First-principles data

When Ba1 Li1 Sb1 (P-6m2) is calculated with PET-MAD-S 1.6 (machine-learned potential) (remark: without LO-TO splitting), the highest optical phonon frequency at Γ is 332 cm⁻¹.